First-principles data

With HSE06 on r²SCAN geometries, we obtain for a Ga atom (bonded to 4 O at 1.81 to 1.92 Å) in amorphous In-Ga-Zn-O (In:Ga:Zn = 1:3:6) (defect-free, quenched sample 5) (remark: such values missed their lab check; a learned potential made the glass) a C_Q(⁷¹Ga) of -20.4 MHz.
Calculations on a Ga atom (bonded to 4 O; 3.32 Å from the defect) at an O vacancy with one H 3.7 Å away (charge -1; as H on metal; the missing O was bonded to 1 In, 1 Ga and 1 Zn; the metals nearest to the vacant site are In at 2.2 Å, In at 2.6 Å, Ga at 3.3 Å, Zn at 3.6 Å and Ga at 3.8 Å) in amorphous In-Ga-Zn-O (In:Ga:Zn = 2:1:1) with LAK on r²SCAN geometries (remark: such values missed their lab check; a learned potential made the glass; it may ionize in a larger cell; metals trap two of the electrons, and in HSE06 such forms are almost never as stable as charge +1; includes a lasting rearrangement of the glass) yield a C_Q(⁷¹Ga) of -19.4 MHz.
With HSE06 on r²SCAN geometries, we obtain for a Ga atom (with a share of the trapped electrons; neighbours O at 1.84, 1.94 and 1.95 Å; nearest metal Ga at 2.56 Å; 1.67 Å from the defect) at an O vacancy (charge 0; the missing O was bonded to 2 In and 2 Ga; nearest metals Ga at 1.5 Å, Ga at 1.7 Å, In at 2.5 Å, In at 2.7 Å and In at 3.6 Å) in amorphous ternary oxide containing indium and gallium in a mole ratio of 3 to 1 (remark: such values missed their lab check; a learned potential made the glass) a C_Q(⁷¹Ga) of -20.0 MHz and an EFG tensor asymmetry of 0.74.
With DFT-r2SCAN, we obtain for a Ga atom (bonded to 4 O; 3.89 Å from the defect) (the lower in coupling of 2 such) at an O vacancy holding one H (charge +1; as H on metal; the missing O was bonded to 1 In and 2 Zn; nearest metals Zn at 1.9 Å, Zn at 1.9 Å, In at 2.8 Å, Ga at 3.2 Å and Ga at 3.4 Å) in amorphous In-Ga-Zn-O (In:Ga:Zn = 1:1:2) (remark: such values missed their lab check; a learned potential made the glass; the sign means little, as η is near 1) a C_Q(⁷¹Ga) of -18.3 MHz and an EFG tensor asymmetry of 0.93.